Calculated properties

PBEsol gives WHf3Si4 in Pmm2 (on the lattice of WTi3Si4) an average DOS within approximately ±0.2 eV of the Fermi level of 0.417 states/eV per atom.
PBE predicts that W2CSi in R-3m (at 3 GPa) has an average DOS within approximately ±0.2 eV of the Fermi level of 0.540 states/eV per atom and a Fermi-surface average of v_F of 5.054 10⁵ m/s.